DFT results

With r2SCANh, we obtain for orthorhombic BiLa3Se6 (Pnnm) a calculated least direct gap of 1.57 eV, a calculated band gap with spin-orbit coupling of 1.50 eV, a density of 6.44 g/cm³ and an energy above competing phases of 11 meV/atom. With r2SCAN+rVV10, we obtain for La3BiO (Pm-3m) an energy of formation of -1.71 eV/atom. When NbN (phase not stated) is measured, the work function is 3.92 eV. With r2SCAN meta-GGA, we obtain for the (20-23) surface of delta′-NbN (P63/mmc) a work function of 3.48 eV. With G₀W₀@r2SCAN, we obtain for Sr6YSc(BO3)6 (R-3) a calculated band gap by G0W0 of 8.06 eV.